tetragonal Ir-Au-Zn compound IrAuZn2 in I4/mmm, No. 139 was studied in DFT-r2SCAN, where its iridium 5d occupation number per atom equals 8.6, its centroid of the occupied Ir 5d PDOS (EF = 0) equals -2.29 eV, its gold 5d occupation number per atom equals 9.7, its centroid of the occupied Au 5d PDOS (EF = 0) equals -5.38 eV, its zinc 3d occupation number per atom equals 10 and its centroid of the occupied Zn 3d PDOS (EF = 0) equals -7.48 eV.
Within DFT-r2SCAN, tetragonal La2Ni3PtGe4 (lanthanum nickel platinum germanide) in P-4m2, No. 115 is found to have a N(EF) with SOC of 0.52 per eV per atom.
Ca3Ag2Zn9 in Immm was studied in DFT-r2SCAN, where its E_f equals -0.3 eV per atom.
monoclinic RbLaN4H8 in C2/c, No. 15 was studied in DFT-r2SCAN, where its cell volume per atom equals 13 Å^3/atom.
Y4GaCBi in Cmcm was studied in DFT-r2SCAN, where its worst-axis resistivity scaling figure of merit ρ0 × λ equals 148 ×10⁻¹⁶ Ω m².
rhombohedral MgZnTi2O6 (magnesium zinc titanium oxide) in R3, No. 146 was studied in r2SCAN shifted to the HSE06 gap, where its direct optical absorption onset E_onset at 1 μm⁻¹ equals 5.05 eV, its calculated optical absorption onset relative to Eg equals 0.08 eV, its direct optical absorption onset E_onset at 10 μm⁻¹ equals 5.23 eV, its linear absorption coefficient (direct transitions, 589 nm) equals 0.00 per μm and its photovoltaic efficiency limit of a 0.5 μm film from direct optical transitions equals 0.0 %.
monoclinic Y-Ni-Zn compound Y4Ni2Zn5 in P2/m, No. 10 was studied in DFT-r2SCAN, where its distance between nearest nickel atoms equals 2.52 Å, its distance between nearest zinc atoms equals 2.58 Å, its nearest-neighbour Ni–Zn distance equals 2.62 Å and its nearest-neighbour Y–Ni distance equals 2.74 Å.
cubic Sc-Fe-Ru compound ScFe4Ru in F-43m, No. 216 was studied in DFT-r2SCAN, where its scandium 3d occupation number per atom equals 1.9, its centroid of the occupied Sc 3d PDOS (EF = 0) equals -1.92 eV, its iron 3d occupation number per atom equals 6.7, its centroid of the occupied Fe 3d PDOS (EF = 0) equals -2.40 eV, its ruthenium 4d occupation number per atom equals 7.4 and its centroid of the occupied Ru 4d PDOS (EF = 0) equals -1.99 eV.